Computed values

SnV2I6 (tin vanadium iodide) (#162)
functional: r2SCAN+rVV10
share of the positive part of the expansion at 300 K that modes with a negative Grüneisen parameter cancel, by r2SCAN: 0.00 %

Ti2Cd2B3 (P-3m1)
functional: r2SCAN+rVV10
share of the positive part of the expansion at 300 K that modes with a negative Grüneisen parameter cancel, by r2SCAN: 0.00 %